{"formula": "niobium metal", "sg": "Im-3m, no. 229", "case": "free-standing 1.41 nm thick (110) film, 6 atomic layers", "xc": "PBEsol on rescaled r²SCAN geometries", "remark": "this method missed its lab check on elements' work functions", "work function [eV]": 4.62}
{"formula": "tetragonal rutile stannic oxide", "case": "defect pair of Ga incorporated on the Sn sublattice and an O vacancy (Ga_{Sn}–V_{O}), charge +1, atom: Sn with 5 O at 1.97 to 2.04 Å, 2.3 Å from the defect", "xc": "HSE06 ΔSCF on r²SCAN geometries", "remark": "such values missed their lab check, which had only other elements", "ΔBE(Sn 3d) vs. defect-free bulk [eV]": 0.93}
{"formula": "N on O's site in amorphous InGaZnO4 (cooled at 270 K/ps)", "case": "at an O site originally bonded to Zn at 2.00 Å, Zn at 2.00 Å, In at 2.09 Å, Ga at 2.26 Å", "xc": "HSE", "remark": "a learned potential made the glass; not checked against measurements, and a related check on crystals missed; a single hole may be bound too weakly; one site in one model; includes a lasting rearrangement of the glass", "effective correlation energy U [eV]": -0.06}
{"formula": "a-In-Ga-O (cation ratio In:Ga = 1:1)", "case": "O atom (neighbours Ga at 1.83 Å (which has 4 O), In at 2.05 Å (5 O), In at 2.19 Å (6 O); 2.9 Å from the defect) at an O vacancy (charge 0; the missing O was bonded to 3 In; nearest metals In at 1.7 Å, In at 1.9 Å, In at 2.6 Å, Ga at 3.4 Å and Ga at 3.5 Å), 1 eV broadening, energy scale calibrated to ZnO's measured peak", "xc": "LAK with a full core hole on r²SCAN geometries", "remark": "such values missed their lab check; a learned potential made the glass", "O K-edge absorption threshold (taken at a cross-section of 0.25 Mb) [eV]": 531.28, "O K-edge XAS intensity-weighted average energy (IWAE, 528–548 eV) [eV]": 538.68, "location of the 1st of 4 maxima in the O K-edge absorption cross-section [eV]": 533.8, "E_peak (O K-edge XAS, 2nd of 4 peaks) [eV]": 536.5, "energy of the 3rd of 4 absorption maxima at the oxygen K edge [eV]": 538.2, "O K-edge NEXAFS peak position (4th of 4) [eV]": 544.7}
{"formula": "AlMe2Cl adsorbed on bare 4H-SiC(11-20)", "case": "coverage 0.93 per nm², intact", "xc": "r²SCAN+rVV10", "net Bader charge of the adsorbate [e]": 0.03, "vacuum-level change caused by the adsorbate [eV]": -0.74}
{"formula": "titanium trialuminide", "sg": "I4/mmm, no. 139", "case": "F trapped at a vacancy of Ti, F next to 3 Al, including the vacancy's formation, F taken from F2 gas, removed Ti referred to the pure element", "xc": "r²SCAN", "remark": "not checked against measurements", "solution energy without ZPE correction [eV]": -0.32, "solution energy E_sol including zero-point energy [eV]": -0.31}
{"formula": "missing Si atom close to the Si3N4/Si(001) heterointerface", "case": "9.3 Å into the Si from interface 2, at a site bonded to 4 Si", "xc": "HISS", "remark": "one site in one model; shallow levels aren't counted; a nearby site is lower; a lower state of another sort isn't counted; the defect moves or rebonds away from this site", "stable charge state q for EF = EV (Si) [e]": 2, "thermodynamically stable charge state for EF at the Si CBM [e]": -2}
{"formula": "amorphous In-Ga-Zn oxide (In:Ga:Zn = 10:1:1)", "case": "O atom (bonded to 3 In and 1 Zn; 3.30 Å from the defect) at an O vacancy holding two H (charge +2; as one H on metal and a hydroxyl; the missing O was bonded to 4 In; nearest metals In at 2.1 Å, In at 2.2 Å, In at 2.3 Å, In at 2.3 Å and In at 3.4 Å)", "xc": "r²SCAN", "remark": "such values missed their lab check; a learned potential made the glass", "¹⁷O quadrupolar coupling constant C_Q [MHz]": 2.17, "electric field gradient asymmetry parameter": 0.54}
{"formula": "Ga at the Σ3 (111)[1-10] symmetric tilt grain boundary in fcc Cu", "case": "most stable site, one solute atom per 0.66 nm²", "xc": "r²SCAN", "minimum Ga-Cu distance from the solute [angstrom]": 2.54, "q_Bader of the Ga solute [e]": 0.27, "volume of the Voronoi polyhedron around the Ga solute [Å3]": 11.7}
{"formula": "Si(110) surface with all other sites capped by H", "case": "band of the rock of SiH3 bonded to Ge (4 modes per cell) at the reacting site after the step Si2H6(g) → SiH3* + SiH3* (at two bonded surface atoms (bare Ge and bare Ge)), 1.3 nm² cell", "xc": "r²SCAN+rVV10", "remark": "not checked against measurements; this method's intensities are noisy on Si and Ge, and weak ones by twofold or more; the product may have lower forms", "IR intensity per cell with the field normal to the surface [km/mol]": 2.4}
{"formula": "gaseous AsH2(NH2)", "case": "name: aminoarsine", "xc": "B2GP-PLYP-D3(BJ)//ωB97X-D3(BJ)", "remark": "not checked against measurements", "vertical IP [eV]": 9.92, "adiabatic ionization energy [eV]": 8.61}
{"formula": "2H-MoSe2", "sg": "P63/mmc", "case": "Br on Se's site", "xc": "r²SCAN+rVV10 with HSE06 band edges", "remark": "this method missed its lab check", "upper limit of the stable charge-state range [e]": 1}
{"formula": "monoclinic HfO2", "sg": "P21/c", "case": "Si on Hf's site next to Si on Hf's site, charge -2, C1 symmetry, local vibrational mode: the 2nd highest of 2, mainly a stretch of O-Si", "xc": "PBEsol at r²SCAN's lattice", "remark": "its lab check passed, but had no case like this; may lie within the host's longitudinal optical band", "harmonic vibrational frequency [1/cm]": 817}
{"formula": "amorphous 3:2:1 indium-gallium-zinc oxide", "case": "O atom (bonded to 2 In and 1 Ga at 1.85 to 2.12 Å), defect-free, quenched sample 2", "xc": "r²SCAN with semicore states", "remark": "such values missed their lab check; a learned potential made the glass", "¹⁷O quadrupolar coupling constant C_Q [MHz]": 4.30}
{"formula": "Ca3Pd2", "sg": "R-3", "case": "r2SCAN structure", "xc": "r²SCAN + Boltzmann transport with a constant mean free path", "remark": "this method missed its lab check; a component's sign depends on the scattering that is assumed; the bands' parts of the mean Hall coefficient nearly cancel, so unequal scattering could change even its sign", "ordinary Hall coefficient R0 at 295 K in a weak field parallel to a (negative for electron-like carriers) [×10⁻¹⁰ m³/C]": 1.35, "ordinary part of the weak-field Hall coefficient at 295 K for H//c (RH < 0 if electron-like) [×10⁻¹⁰ m³/C]": -3.90, "orientationally averaged weak-field ordinary Hall coefficient at 295 K [×10⁻¹⁰ m³/C]": -0.400}
{"formula": "hydrogenated amorphous SiCN with 39 atomic percent hydrogen (simulated as Si36N22C28H54)", "case": "reaction Si-N + H2 → Si-H + H-N of one molecule with one Si-N bond, at one 1.77 Å bond picked as typical, with the attacked Si bonded to 1 N and 3 C, and the leaving N to 3 Si at angles of 113° and 119° to the bond, with the molecule beside it, before it reacts", "xc": "r²SCAN+rVV10", "remark": "the glass is a bond-switching model", "distance between the attacked Si and the leaving N [angstrom]": 1.77, "Si(attacked)–H(attacking, from the molecule) distance [angstrom]": 6.04, "distance d(H–H) between the molecule's attacking atom and the atom being transferred [angstrom]": 0.75, "N···H distance (leaving atom to transferred atom) [angstrom]": 5.49}
{"formula": "γ-zinc dichloride", "xc": "RPBE//rev-vdW-DF2", "remark": "not checked against measurements; has imaginary modes", "enthalpy of formation [eV atom⁻¹]": -1.11, "observed": "ZnCl2 (phase not stated): formation enthalpy = -416 kJ/mol (298 K)"}
{"formula": "gas-phase ion-pair formation e⁻ + (SiMe2OMe)2O → CH3OSi(CH3)2OSi(CH3)2OCH2⁺ (rearranged) + H⁻ + e⁻", "case": "parent molecule: 1,3-dimethoxytetramethyldisiloxane", "xc": "r²SCAN-D4//ωB97X-D3(BJ)", "remark": "not checked against measurements", "thermochemical threshold Eth(0 K) [eV]": 9.04}
{"formula": "gas-phase dissociative ionization e⁻ + iPr-fmd → (CH3)2CHNCNCH(CH3)2⁺ + H + 2 e⁻", "case": "parent molecule: the neutral radical of the N,N'-diisopropylformamidinato ligand", "xc": "CCSD(T)//ωB97X-D3(BJ)", "remark": "not checked against measurements", "thermochemical threshold Eth(0 K) [eV]": 9.88}
{"formula": "Se–Ag pair (neutral atoms, isolated)", "case": "lowest electronic state found, relative to the separate atoms", "xc": "scalar-relativistic PBE0", "remark": "not checked against measurements", "interaction potential at an internuclear distance of 0.3 Å [eV]": 9742.8, "interaction potential at an internuclear distance of 0.35 Å [eV]": 6544.2, "interaction potential at an internuclear distance of 0.4 Å [eV]": 4621.6, "interaction potential at an internuclear distance of 0.45 Å [eV]": 3286.2, "interaction potential at an internuclear distance of 0.5 Å [eV]": 2339.4, "interaction potential at an internuclear distance of 0.6 Å [eV]": 1281.6}
{"formula": "amorphous Ta2O5 with 4.7 OH per nm²", "case": "reaction O-H* + HfCpCl3 → O-HfCl3* + CpH (HfCpCl3 = trichloro(cyclopentadienyl)hafnium), 1.27 nm² cell", "xc": "optB88-vdW//r²SCAN+rVV10", "remark": "r2SCAN+rVV10 missed its lab check on barriers; includes a surface proton's move; one patch of a glass that a learned potential made; other bonds change too; the slab has a lower form", "transition-state energy relative to the adsorbed state [eV]": 1.21}
{"formula": "pre-reactive complex for the oxidative addition reaction W(CO)5 + SiH2Cl2 → WH(SiHCl2)(CO)5 in the gas phase", "case": "singlet", "xc": "PBE0-D3(BJ)//ωB97X-D3(BJ)", "remark": "not checked against measurements", "H − H(separated reactants) at 298 K [kJ mol⁻¹]": -69.0}
{"formula": "diffusion of the Mo vacancy along the coincidence interface of tetragonal MoSi2(110) with N-terminated wurtzite AlN(000-1)", "case": "matched at 4:9 surface cells, rotated by 0.1°, AlN strained by -2.8% and -3.1%", "xc": "GGA-PBEsol", "remark": "the same calculation in r2SCAN missed its lab check; an idealized interface", "defect segregation energy with respect to bulk MoSi2 (negative = bound) [eV]": -2.24}
{"formula": "SiHCl3/Co(0001) adsorption system", "xc": "rev-vdW-DF2", "remark": "some starts fell apart, so it may be short-lived", "Cl–Si bond distance in the adsorbate [angstrom]": 2.05, "Si–H bond distance in the adsorbate [angstrom]": 1.48}
{"formula": "Ru atom dissolved interstitially in amorphous Si4O5N2", "case": "charge +2, mean over cells' lowest sites", "xc": "r²SCAN", "remark": "a learned potential made the glass", "QB(Ru) [e]": 0.98, "total magnetic moment [μ_B]": 3}
{"formula": "borophosphosilicate glass with three B and two P to 14 Si (modelled as Si28B6P4O75)", "case": "reaction B-O + H2 → B-H + H-O of one molecule with one B-O bond, at one 1.35 Å bond picked for a low transition state, with the attacked B bonded to 3 O, and the leaving O to 1 B and 1 Si at an angle of 134° to the bond", "xc": "r²SCAN+rVV10", "remark": "the glass is a bond-switching model; the attacked bond doesn't fully break", "ZPE-corrected minus uncorrected reaction energy (both measured from the free gas and the empty glass) [eV]": 0.23}
{"formula": "5-layer stack of WSe2 in AbA BcB CaC AcA CaC stacking", "case": "sites lettered from the bottom, anions in capitals", "xc": "rev-vdW-DF2", "remark": "not checked against measurements", "calculated Eg [eV]": 1.04}
{"formula": "hydroxylated m-ZrO2(-111) surface (4.5 bridging OH/nm²)", "case": "reaction O-H* + MoCl5 → O-MoCl4* + HCl, 1.33 nm² cell, gas at 10 Pa", "xc": "transition-state theory on rev-vdW-DF2//r²SCAN+rVV10", "remark": "this method missed its lab check on sticking probabilities; a lower path may exist; with estimated vibrations", "log10 kr (reverse reaction, kr in s⁻¹) at 250 °C": 1.7, "log10 of the reactive sticking coefficient at 250 °C": 0.0}
{"formula": "interstitial C near the interface of SiO2 on the polar faces of 4H-SiC", "case": "4.5 Å into the amorphous SiO2 from interface 2, the C face, (000-1), of 4H-SiC against SiO2, bonded to 1 O + 1 Si at charge +2, bonded to 1 O + 2 Si at charge -2", "xc": "HISS", "remark": "one site in one model; shallow levels aren't counted; includes a wider rearrangement of the stack; probably a metastable form", "stable charge state q at EF = EV (4H-SiC) [e]": 2, "stable defect charge in the n-type limit (EF = E_CBM) of 4H-SiC [e]": -1}
{"formula": "gas-phase dissociative electron attachment e⁻ + GeH3(iBu) → GeH3⁻ + iBu", "xc": "B2GP-PLYP-D3(BJ)//ωB97X-D3(BJ)", "remark": "not checked against measurements", "thermochemical threshold Eth(0 K) [eV]": 1.68}
{"formula": "amorphous SiO2 surface bearing 4.1 OH groups per nm²", "case": "reaction O-H* + MoCl5 → O-MoCl4* + HCl at a full inhibitor layer of (3-aminopropyl)triethoxysilane (bound by APTES + H* → SiC7H18NO2* + C2H6O; 1.4 per nm²), less one molecule per cell,, 1.45 nm² cell, gas at 10 Pa", "xc": "transition-state theory on r²SCAN+rVV10", "remark": "not checked against measurements; an unconfirmed saddle; one patch of a glass that a learned potential made; the separated products may be too high; the slab has a lower form; with estimated vibrations", "log₁₀ of the net reaction rate per surface site (s⁻¹) at 250 °C, side reactions ignored": 2.4, "log₁₀ of the net reaction rate per surface site (s⁻¹) at 400 °C, side reactions ignored": 2.1, "log₁₀ of the net reaction rate per surface site (s⁻¹) at 550 °C, side reactions ignored": 1.6}
{"formula": "gaseous Cu(CH3)", "xc": "ωB97X-D3(BJ)", "dipole moment [D]": 2.47}